{"compound": "tetragonal BeHgPb₂As₄", "space_group": "I-42m", "system": "on the lattice of BeHgSn2As4", "method": "r²SCAN", "remark": "without LO-TO splitting", "highest phonon wavenumber at q = 0 (without LO–TO splitting) [cm^-1]": 518}
{"compound": "Y3CuIn2Al3", "space_group": "P-62m", "method": "PET-OMAD-S (machine-learned potential)", "stiffness matrix element C44 [GPa]": 67.66, "Hill-averaged Poisson ratio": 0.257, "longitudinal acoustic velocity (polycrystalline average) [km/s]": 4.820, "speed of sound (shear waves, polycrystal) [km/s]": 2.758, "Debye temperature Θ_D from the average sound velocity [K]": 330.1}